TASK run on ZnGeO3 (Pnma), Ag substituting for Ge, 1 in 8 finished: net spin moment of the cell = 0.999 μB, largest spin moment on one atom = 0.304 μB
PBEsol run on O1 Se3 Te1 (P1, no. 1), I-on-Se substitution (site 4 of 6), 1/18 substitution (remark: doubtful: it relaxed to a cell whose proportions differ from the given one's by over 8%) finished: net spin moment of the cell = 0.673 μB, largest spin moment on one atom = 0.150 μB
r²SCAN+rVV10 run on Ca2 Mn2 O2 S1 Se1 (P1, no. 1), Al-on-Mn substitution (9-fold site), 1/8 substitution finished: net spin moment of the cell = 5.926 μB, largest spin moment on one atom = 4.058 μB
DSH run on Ge6 S1 Sn1 Te6 (Cm, no. 8), neutral vacant Te site (site 5 of 6), 42-atom supercell (remark: doubtful) finished: net spin moment of the cell = 0.500 μB, largest spin moment on one atom = 0.028 μB
PBEsol run on Mg2Zn5O7 (R-3m), Al substituting for Zn (site 2 of 3), 20% Al (remark: doubtful) finished: net spin moment of the cell = 0.100 μB, largest spin moment on one atom = 0.031 μB
r²SCAN run on Ba4 O6 Pt1 (R-3c, no. 167), neutral Ba interstitial, 44-atom supercell finished: net spin moment of the cell = 2 μB, largest spin moment on one atom = 0.460 μB
PBEsol run on As2 Co2 Cu1 O8 (P-1, no. 2), Sb-on-As substitution, 1/8 substitution (remark: doubtful: the cell isn't fully relaxed) finished: net spin moment of the cell = 26.49 μB, largest spin moment on one atom = 2.589 μB
HSE06 run on Cd1 Mg3 Se6 Zn2 (Cm, no. 8), neutral vacant Mg site (site 2 of 3), 36-atom supercell (remark: doubtful) finished: net spin moment of the cell = 2 μB
SCAN+rVV10 run on α-PbO2-type SnO2, Au-on-Sn substitution, doped with 25% gold finished: net spin moment of the cell = 1 μB, largest spin moment on one atom = 0.405 μB
HSE06 run on Bi1 O2 Y2 (I4/mmm, no. 139), Cr-on-Bi substitution, 1/5 substitution finished: net spin moment of the cell = 4 μB, largest spin moment on one atom = 4.482 μB
SCAN+rVV10 run on Ge4 O12 Ti1 Zr1 (C2, no. 5), neutral Li interstitial, 36-atom supercell finished: net spin moment of the cell = 1 μB, largest spin moment on one atom = 0.841 μB
SOGGA run on Cu5 U1 (F-43m, no. 216), neutral Cu-on-U antisite, 24-atom supercell (remark: doubtful: the cells may be in different spin or electronic states, so their differences needn't come from the stated change) finished: net spin moment of the cell = 0.001 μB